First-principles data

When the reaction Al(N(CH3)2)3* → Al(N(CH3)2)2* + N(CH3)2* on Al-terminated RuAl(100) precovered with 2.5 (Cp) per nm² (1.61 nm² cell) is calculated with harmonic transition-state theory on optB88-vdW//rev-vdW-DF2 (remark: the same calculation in rev-vdW-DF2 missed its lab check on clean surfaces' barriers; may be too fast, as any rise to the separated fragments isn't counted), the log10 k_f(200 °C) in s⁻¹ is 6.3, the log10 k_f(300 °C) in s⁻¹ is 7.8 and the log10 k_f(400 °C) in s⁻¹ is 8.8. We ran harmonic transition-state theory on RPBE//rev-vdW-DF2 on the surface reaction cyclo[CH(SiI3)CHCHCHCH]* → (Cp)* + SiI3* over the (110) surface of tetragonal MoSi2, Mo/Si-terminated (remark: the path may rise further; only an estimate, as no saddle converged) and found that its log10 k_f(200 °C) in s⁻¹ is 4.0, its log10 k_f(300 °C) in s⁻¹ is 5.3, its log10 k_f(400 °C) in s⁻¹ is 6.2, its log10 k_b (s⁻¹ per site, unit coverages) at 300 °C is 2.9 and its log10 γ at 300 °C, γ = reaction probability per gas-surface collision is -3.3. When the reaction AlH3(N(CH3)3)* → AlH3* + N(CH3)3* on Ru(0001) precovered with 2.5 acac per nm² (1.59 nm² cell, acac: acetylacetonate) is calculated with harmonic transition-state theory on optB88-vdW//rev-vdW-DF2 (remark: the same calculation in rev-vdW-DF2 missed its lab check on clean surfaces' barriers; the barrier may be too high, as the path starts above the reactants' lowest state; only an estimate, as no saddle converged; may be too fast, as any rise to the separated fragments isn't counted), the log10 k_f(200 °C) in s⁻¹ is -4.3, the log10 k_f(300 °C) in s⁻¹ is -1.1, the log10 k_f(400 °C) in s⁻¹ is 1.2 and the log₁₀ of the reaction probability per gas-surface collision at 300 °C, without blocking by the layer is 0.0. We ran harmonic transition-state theory on r²SCAN+rVV10//rev-vdW-DF2 on the reaction Rh(EtCp)(CO)2* → Rh(cyclo[C(CHCH3)CHCHCHCH])(CO)2* + H* on Rh(111) precovered with 7.6 CO per nm² (1.57 nm² cell) (remark: the same calculation in rev-vdW-DF2 missed its lab check on clean surfaces' barriers; the slab's lower magnetic state isn't used; may be too fast, as any rise to the separated fragments isn't counted) and found that its log10 k_f(200 °C) in s⁻¹ is 7.7, its log10 k_f(300 °C) in s⁻¹ is 8.4 and its log10 k_f(400 °C) in s⁻¹ is 8.9. We ran harmonic transition-state theory on rev-vdW-DF2 on the reaction Al(Me-amd)Cl* → Al(Me-amd)* + Cl* on Al/Cu-terminated η2-CuAl(001) (axes b < c < a) (Me-amd: N,N'-dimethylacetamidinate) (remark: this method missed its lab check on barriers) and found that its log10 k_f(200 °C) in s⁻¹ is 1.9, its log10 k_f(300 °C) in s⁻¹ is 4.2, its log10 k_f(400 °C) in s⁻¹ is 5.8 and its log10 k_b (s⁻¹ per site, unit coverages) at 300 °C is 10.3. We ran harmonic transition-state theory on optB88-vdW//rev-vdW-DF2 on the reaction Al(C2H5)3I* → Al(C2H5)2I* + C2H5* on Al-terminated D0₂₃-ZrAl3(110) (remark: the same calculation in rev-vdW-DF2 missed its lab check on barriers; an earlier saddle may be higher; a reactant or product has no intact minimum) and found that its log10 k_f(200 °C) in s⁻¹ is 7.4, its log10 k_f(300 °C) in s⁻¹ is 8.2 and its log10 k_f(400 °C) in s⁻¹ is 8.8. When the reaction SiH3Cl* → SiH3* + Cl* on Si-terminated MnP-type RhSi(011) (axes b < a < c) precovered with 8.8 Cl per nm² (1.58 nm² cell) is calculated with harmonic transition-state theory on optB88-vdW//rev-vdW-DF2 (remark: the same calculation in rev-vdW-DF2 missed its lab check on clean surfaces' barriers), the log10 k_f(200 °C) in s⁻¹ is -5.3, the log10 k_f(300 °C) in s⁻¹ is -2.3, the log10 k_f(400 °C) in s⁻¹ is -0.2, the log10 k_b (s⁻¹ per site, unit coverages) at 300 °C is -0.7 and the log₁₀ of the reaction probability per gas-surface collision at 300 °C, without blocking by the layer is -14.8. When the reaction AlH3(N(CH3)3)* → AlH2(N(CH3)3)* + H* on Al-terminated Al3Ti(110) precovered with 3.6 CH3CH(CH3)O per nm² (1.4 nm² cell) is calculated with harmonic transition-state theory on rev-vdW-DF2 (remark: this method missed its lab check on clean surfaces' barriers; the layer rearranges into a higher form than its reference, and a lower one may exist; may be too fast, as any rise to the separated fragments isn't counted), the log10 k_f(200 °C) in s⁻¹ is 13.0, the log10 k_f(300 °C) in s⁻¹ is 13.1, the log10 k_f(400 °C) in s⁻¹ is 13.1 and the log₁₀ of the reaction probability per gas-surface collision at 300 °C, without blocking by the layer is -0.1. When H loss from adsorbed Rh(CH2CHCH2)(CO)2 to give Rh(CH2CHCH)(CO)2* and H* on the Al/Rh termination of RhAl(110) after preadsorption of 5.9 CH3/nm² (1.01 nm² cell) is calculated with harmonic transition-state theory on rev-vdW-DF2 (remark: this method missed its lab check on clean surfaces' barriers; the barrier may be too high, as the path starts above the reactants' lowest state; the layer rearranges into a higher form than its reference, and a lower one may exist; may be too fast, as any rise to the separated fragments isn't counted), the log10 k_f(200 °C) in s⁻¹ is -4.8, the log10 k_f(300 °C) in s⁻¹ is -1.6, the log10 k_f(400 °C) in s⁻¹ is 0.6 and the log₁₀ of the reaction probability per gas-surface collision at 300 °C, without blocking by the layer is -3.1. When the reaction Si2H6* → 2 SiH3* on Co/Si-terminated CoSi(100) precovered with 1.9 (EtCp) per nm² (1.56 nm² cell) is calculated with harmonic transition-state theory on optB88-vdW//rev-vdW-DF2 (remark: the same calculation in rev-vdW-DF2 missed its lab check on clean surfaces' barriers; it may split as it lands; the barrier may be too high, as the path starts above the reactants' lowest state; a lower path, on which other bonds change too, may exist), the log10 k_f(200 °C) in s⁻¹ is -1.2, the log10 k_f(300 °C) in s⁻¹ is 1.2 and the log10 k_f(400 °C) in s⁻¹ is 2.9. When the reaction Ir(EtCp)(CO)2* + O* → Ir(cyclo[C(CHCH3)CHCHCHCH])(CO)2* + OH* on Ir(111) precovered with 7.4 O per nm² (1.61 nm² cell) is calculated with harmonic transition-state theory on RPBE//rev-vdW-DF2 (remark: may be too fast, as any rise to the separated fragments isn't counted), the log10(k_f/s⁻¹) at 200 °C, per site at unit coverages is -1.7, the log10(k_f/s⁻¹) at 300 °C, per site at unit coverages is 0.8 and the log10(k_f/s⁻¹) at 400 °C, per site at unit coverages is 2.6. We ran harmonic transition-state theory on RPBE//rev-vdW-DF2 on the reaction Al(C2H5)2(EtCp)* → Al(C2H5)(EtCp)* + C2H5* on Al-terminated NiAl(100) (remark: an adsorbate's ring lies on the surface, and has nearly left its metal) and found that its log10 k_f(200 °C) in s⁻¹ is 6.8, its log10 k_f(300 °C) in s⁻¹ is 7.9, its log10 k_f(400 °C) in s⁻¹ is 8.7 and its log10 k_b (s⁻¹ per site, unit coverages) at 300 °C is 2.4.